Computed values

- H at an interstitial site in amorphous In-Si oxide (In:Si = 14:1 at. ratio), 152-atom cell, configuration 6: HSE06 (relaxed in HSE06) (remark: a learned potential made the glass; not checked against measurements; the RPA puts such levels lower in energy) transition level below conduction band (+1/-1, between each charge's most stable site, counting only the hydride at -1) -1.47 eV
- substitutional F on the O site in amorphous Ga-Zn-O (Ga:Zn = 1:1), 4-fold O site, pre-defect distances 1.92/1.96 Å to Ga and 2.00/2.21 Å to Zn: HSE06 (relaxed in HSE06) (remark: a learned potential made the glass; not checked against measurements; one site in one model) transition level below conduction band (+1/-1) -0.28 eV
- O interstitial in amorphous InGaZnO4 (cooling rate 270 K/ps), at a site where it rests at charge 0 as a peroxide ion, with O bonded to Zn at 2.01 Å, Zn at 2.05 Å, In at 2.34 Å, and O bonded to Zn at 2.06 Å, Ga at 2.14 Å: DD-PBE0 (remark: a learned potential made the glass; not checked against measurements, and a related check on crystals missed; a single hole may be bound too weakly; one site in one model; includes a lasting rearrangement of the glass; a lower form of another sort isn't counted) transition level below conduction band (0/-1) 0.97 eV, transition level above valence band (0/-1) 2.41 eV
- 2H-MoS2 (P63/mmc), Mn on Mo's site: DFT-HSE06 (remark: less sure for a partly filled d or f shell; this method missed its lab check) transition level below conduction band (0/-1) 0.68 eV